DFT results

Compound & Symmetry & System & Functional & Remark & Result \\
\hline
Cl4NaOTa & C2/m & 2D form, 2-layer slab & HSE06+D3 & doubtful: the cells may differ in a second way, such as a distortion that only some of them made, so their differences needn't come from the stated change & average electron effective mass 0.88 m_e \\
Au3In3Sn2 & Pmm2 & - & r²SCAN & doubtful: it includes the strain energy of another functional's geometry & heat of formation 0.0 eV/atom \\
RuTa4 & I4/m & - & mBEEF & - & calculated electronic band gap 0.0 eV \\
Al2AsCuSe2(100) & I-4m2 & 7.9 Å thick film & PBEsol+D3(BJ) & - & ionisation energy 4.3 eV \\
K2NaO4Sb & I-4 & neutral point defect V_K (site 2 of 2), 32-atom supercell, elemental reference states & HSE06 & doubtful: it includes the strain energy of another functional's geometry & formation energy 5.1 eV \\
HgSe6Sn5(010) & C2/m & 12.5 Å thick film & optPBE-vdW & - & EA 4.1 eV \\
Mg15Y & P-6m2 & point defect Li_Mg (site 5 of 5), 1 out of 30 & GGA-PBEsol & - & average DOS within approximately ±0.4 eV of the Fermi level 0.495 states/eV per atom \\
BC8 Si & - & point defect Mo_Si, 1 out of 64 & LDA & doubtful: it includes the strain energy of another functional's geometry & substitutional energy 2.0 eV \\